1. Zr2VGe6 [C222]: r2SCAN+SOC electronic density of states near the Fermi level (within about 0.4 eV) 0.386 states/eV per atom
2. Ti2AlN [P63/mmc], Bi substituting for Ti, 1 in 16: DFT-HSE06 electronic density of states near the Fermi level (within about 0.4 eV) 0.339 states/eV per atom